DFT results

HSE06 hybrid DFT run on BeAl₂SiP₄ [I4̄] finished: theoretical least direct gap = 1.97 eV, density = 2.42 g/cm³, energy above competing phases = 18 meV/atom
r2SCAN+U run on ZnMo₂O₄ [C2/c] finished: bulk modulus = 149 GPa
r2SCAN meta-GGA run on GdIn₃₁O₄₈ [P2] (remark: the magnetic order is undecided) finished: largest atomic moment = 6.83 μB, magnetisation = 0.08 T, lead of parallel spins over the best other order = 0.0 meV per magnetic atom
r2SCAN+rVV10 run on Li2ZnGeSe2S2 [Pc] finished: density = 3.64 g/cm³, energy above competing phases = 0 meV/atom, cohesive energy = 3.53 eV/atom
r2SCAN meta-GGA run on hcp Ag finished: formation energy = 0.01 eV/atom
QSGW run on Ba₂HfSnO₆ [Fm3̄m] finished: least direct gap by QSGW = 7.31 eV
r2SCAN meta-GGA run on Na₂HfO₃ [C2/m], (101̄) surface plane finished: ionization potential = 5.19 eV
r2SCAN+rVV10 run on BiSbTeSe2 [R3m] finished: shear modulus = 21 GPa, Young's modulus = 51 GPa
r2SCAN meta-GGA run on FePt₄Ga₃ [R3] finished: shear modulus = 51 GPa, Young's modulus = 140 GPa
r2SCAN meta-GGA run on TiRu₇O₁₆ [Immm] finished: shear modulus = 106 GPa, Young's modulus = 280 GPa
HSE06+D3 run on AlGeSe [P-3m1] finished: theoretical least direct gap = 1.54 eV, theoretical band gap with spin-orbit coupling = 0.97 eV, density = 4.24 g/cm³, energy above competing phases = 14 meV/atom
r2SCAN meta-GGA run on Mg15Te4Se11 [P-3m1] finished: electronic permittivity by r2SCAN = 6.29